DFT results

Q: What does PBEsol ΔSCF on r2SCAN+rVV10 geometries give for a surface N atom (bonded to 2 Si, and to F of the adsorbate; 2.8 Å below the adsorbate-free surface's top heavy atom) beside reacted F2 (split into F (on N) and F (on Si)) on β-Si3N4(0001) with 6.0 F and 6.0 NH per nm² (adsorbed at a surface density of 0.67 × 10¹⁴ per cm²) (remark: its lab check passed, but had no case like this; other products may be lower; less sure, as electrons probably drifted into a level that the hole pulls down)?
A: The E$_{B}$(N 1s) (adsorbate-free surface E$_{vac}$ = 0, calibrated to one experimental line) is 404.71 eV and the N 1s relative binding energy (substrate line set to zero) is 1.91 eV.